Simulation summary

Q: What does PBE0-D3(BJ)//ωB97X-D3(BJ) give for the gas-phase dissociative ionization e⁻ + n-C3F7 → CF3CF2CF⁺ (rearranged) + F + 2 e⁻ (parent molecule: heptafluoropropyl radical) (remark: not checked against measurements)?
A: The thermochemical threshold energy at 0 K is 13.61 eV.

Task: estimate the B2GP-PLYP-D3(BJ)//ωB97X-D3(BJ) result for the gas-phase ion-pair formation e⁻ + InF3(thf) → InF3⁻ + THF⁺ + e⁻ (thf: tetrahydrofuran) (remark: not checked against measurements).
Answer: thermochemical threshold energy at 0 K 8.24 eV

Task: estimate the ωB97M-V//ωB97X-D3(BJ) result for the process AgCl(g) + e⁻ → Ag(g) + Cl⁺(g) + 2e⁻ (remark: not checked against measurements).
Answer: thermochemical threshold energy at 0 K 16.31 eV

Q: What does PBE0-D3(BJ)//ωB97X-D3(BJ) give for the gas-phase dissociative ionization e⁻ + Y(tBu)Cl2 → YCl2 + tBu⁺ + 2 e⁻ (remark: not checked against measurements)?
A: The thermochemical threshold energy at 0 K is 9.14 eV.